Computed values

formula	symmetry	theory	shortest La–F bond length [Å]	shortest Ag–P bond length [Å]
AgFLaP	P4/nmm	r2SCAN meta-GGA	2.58	2.68